Calculated properties

formula & symmetry & functional & computed bandgap [eV] \\
\hline
B₄CoLi₂MnO₁₂V₂ & P2 & r²SCAN & 0.8 \\
Ga₃Mg₃N₅ & P2/m & HSE & 2.4 \\
MnB4 & P42/nmc & r²SCAN & 0.0 \\
Al₅GeN₅O₂ & P6₃mc & r²SCAN & 2.5 \\